Computed values

When the thenardite-type Cd2SiO4(001) surface (5.9 Å thick film) is calculated with PBEsol, the electron affinity is 5.38 eV. When SiSSe [Cmmm] is calculated with r²SCAN+D3(BJ), the lattice parameter along the a axis is 8.548 Å, the b is 9.911 Å and the unit cell dimension c is 3.505 Å.